Computed values

Formula, System, Method, Remark, Result
bare (111)-oriented copper surface, "ordered monolayer of the thiol C10H5F17S (R-SH → RS* + ½ H2, R = 1H,1H,2H,2H-perfluorodecyl), areal density 3.64 nm⁻², 2-molecule supercell", r2SCAN+rVV10 on rev-vdW-DF2 geometries, not checked against measurements; without the metal adatoms that real thiolates bind, "average reaction energy per adsorbate (uncoated surface and gas as reference, negative = favourable) -2.17 eV"
a-InGaZnO₄, "O atom (neighbours Ga at 1.98 Å (which has 4 O), In at 2.13 Å (5 O), Zn at 2.16 Å (5 O), In at 2.20 Å (5 O); 2.27 Å from the defect) at an O vacancy (charge +2; the missing O was bonded to 1 In, 2 Ga and 1 Zn; nearest metals Ga at 2.3 Å, In at 2.4 Å, Ga at 2.5 Å, Ga at 2.8 Å and Zn at 2.9 Å)", HSE06 on r2SCAN geometries, such values missed their lab check; a learned potential made the glass, C_Q (e²qQ/h) of ¹⁷O 3.26 MHz; EFG tensor asymmetry 0.13